DFT results

a-SiO₂ (4.1 OH/nm²), reaction [C2H3O2]* + HfCpCl3 → Cl* + [C2H3O2]Hf(C5H5)Cl2 (HfCpCl3 = trichloro(cyclopentadienyl)hafnium) at a full inhibitor layer of acetic acid (bound by AcOH + OH* → C2H3O2* + H2O; 3.4 per nm²), cell footprint 1.45 nm², gas pressure set to 10 Pa by transition-state theory on optB88-vdW//r2SCAN+rVV10 (remark: not checked against measurements; one patch of a glass that a learned potential made; the slab has a lower form; with estimated vibrations) => Arrhenius-form activation energy for release of the gaseous product from the surface at 250 °C 1.23 eV, decadic logarithm of the rate constant for release of the gaseous product from the surface in s⁻¹ at 250 °C 8.0